{"compound": "quartz (O2Si)", "space_group": "P3_221", "system": "Si-site Os, μ_tot(q = -1) = 3 μB, μ_tot(q = -2) = 2 μB, q = -2 in a metastable atomic configuration", "method": "DD-r2SCAN", "remark": "such barriers missed their lab check, and real ones can be far lower", "electron capture barrier E_b (classical, CCD, initial charge state q = -1) [eV]": 0.02, "Marcus electron-capture barrier, q = -1 [eV]": 0.01}
{"compound": "one absorbed water molecule (undissociated or split into a hydroxyl pair) in an amorphous oxide with cation ratio In:Ga:Zn = 1:3:2", "system": "at a site beside a void where it rests at charge 0 as two hydroxyls, with O bonded to Zn at 2.03 Å, Zn at 2.07 Å, In at 2.17 Å, and O bonded to Zn at 1.98 Å, Ga at 2.03 Å", "method": "HSE06", "remark": "a learned potential made the glass; not checked against measurements, and a related check on crystals missed; one site in one model; includes a lasting rearrangement of the glass", "energy difference ΔE (two hydroxyls minus intact molecule) [eV]": -0.33}
{"compound": "cleavage of hydrogen from surface-bound CH3CHCH, with CH3CCH and H both staying adsorbed, on NbSi2(10-12) terminated by silicon", "method": "optB88-vdW//rev-vdW-DF2", "remark": "not checked against measurements", "reaction energy at infinite separation of the adsorbed species [eV]": -0.08}
{"compound": "reaction Ru(Me-amd)2(CO)2* → Ru(CH3NC(CH3)NCH2)(Me-amd)(CO)2* + H* on Al-terminated RuAl(100)", "system": "Me-amd: N,N'-dimethylacetamidinate", "method": "rev-vdW-DF2", "C-H separation at the saddle point for the dissociating bond [Å]": 1.48, "transition-state imaginary-mode wavenumber with immobile slab atoms, sign dropped [cm-1]": 1355, "net QTAIM charge on the adsorbate in the transition state [e]": -2.71, "ZPVE correction to the forward barrier height [eV]": -0.18}
{"compound": "GaN", "system": "Ga-site Fe paired with a vacant N site, charge 0, spin 2, about Cs symmetry, nucleus: Fe with 3 N at 1.99 to 2.03 Å, part of the defect and with the most spin", "method": "r2SCAN on HSE06 geometries", "atomic spin population (Voronoi partitioning) [electrons]": 3.592}
{"compound": "clean (0001) facet of Ru", "system": "reaction SiMe2Cl2 → SiC2H6* + Cl* + Cl* (in which further bonds part too; SiMe2Cl2 = dichlorodimethylsilane), 1.01 nm² surface unit cell", "method": "r2SCAN+rVV10", "remark": "this method missed its lab check on barriers", "activation energy E_a referenced to the adsorbed state [eV]": 0.49, "transition-state energy relative to the separated reactants [eV]": -0.41}
{"compound": "CSi", "space_group": "P6_3mc", "system": "germanium occupying the silicon site at a triple Shockley fault with (5,3) stacking on the (0001) plane, 4H polytype, Zhdanov notation read toward the Si face, charge state 0, relative to the same defect at the bulk h site", "method": "HSE06 on r2SCAN geometries (VASP)", "remark": "not checked against measurements", "E_site (cubic stacking, 0.9 Å from the fault midplane toward the anion face) [eV]": 0.020, "segregation energy in a hexagonally stacked layer 1.6 Å from the fault centre towards the cation face [eV]": 0.000}
{"compound": "Si(100)-(2×1) with one NH2 and one H on each dimer (NH2 all on the same side of the row) and adsorbed N2H4", "system": "molecular adsorbate, areal density 0.85 nm⁻²", "method": "ωB97M-V//r2SCAN+rVV10", "remark": "not checked against measurements", "binding energy to the surface (negative if bound) [eV]": -0.48}